Calculated properties

According to r2SCAN+rVV10, Si69H23N8 glass (2.060 g/cm3) (remark: a learned potential made the glass) has a Young's modulus of 82.176 GPa, an average coordination number of 3.855, an avg. bond length of 2.271 Å, a ΔE_form of 0.090 eV/atom and a pressure (p) of -0.704 GPa.